Computed values

| compound | system | theory | remark | C_Q (e²qQ/h) of ¹¹⁵In [MHz] |
|---|---|---|---|---|
| amorphous In-Ga-Zn oxide (In:Ga:Zn = 3:1:2) | In atom (bonded to 5 O at 2.08 to 2.25 Å), defect-free, quenched sample 1 | LAK on r2SCAN geometries | such values missed their lab check, which had only other elements; a learned potential made the glass | -133 |